DFT results

## monoclinic HfO2 (P21/c), F on O's site next to Sc on Hf's site, charge -1, spin 1/2, on the O site with 3 Hf at a mean 2.08 Å, about C1 symmetry, nucleus: F with 1 Sc at 2.19 Å and 2 Hf at 2.19 to 2.23 Å, part of the defect, 2.19 Å from the atom with the most spin
HSE06 results
remark: in a test radical the isotropic part was over 25% off the all-electron value
principal fluorine-19 hyperfine coupling closest to zero: 5.43 MHz
middle-magnitude ¹⁹F HFC tensor principal component: 6.20 MHz
largest-magnitude principal value of the ¹⁹F hyperfine tensor: 24.2 MHz
core-polarization contribution to the isotropic ¹⁹F hyperfine constant: -2.27 MHz